Within DFT-PBE, NiAs-type SnCu (-4.5% [0001] uniaxial strain) (remark: doubtful) is found to have a ΔE vs. the undeformed cell of 17.44 meV per atom.
In2PAs (P-4m2) was studied in GW (G₀W₀@PBE), where its computed energy gap equals 0.64 eV.
Within rev-vdW-DF2, CdNiGe2O4 (Cm) is found to have a DOS within ~0.2 eV of E_F of 0.287 states/eV per atom, a spin polarisation in the vicinity of the Fermi level of -14.63 % and a largest single-site spin moment (m_max) of 1.187 μ_B.
RuNiSi2 (P21) (biaxial ε_∥ = +2%, (001) plane) was studied in MACE-MPA-0 (machine-learned potential), where its volume equals 12.4 Å³ per atom.